lanthanum niobium oxide LaNbO (Pmmn) by DFT-r2SCAN -> formation energy -2.0 eV/atom